Computed values

## Mn3Ni (space group I4/mmm)
AM05 results
remark: doubtful: the cell isn't fully relaxed
total magnetic moment per atom: 0.25 μB/atom

## RuFeIrSi (space group F-43m)
DFT-PBEsol results
total magnetic moment per atom: 1.03 μB/atom